Computed values

Task: estimate the DFT-HSE06 result for CuAg3Zn2Si2S8 (P1).
Answer: energy of mixing from Cu2ZnSiS4 and Ag2ZnSiS4 in the Pmn21 structure 9.136 meV/atom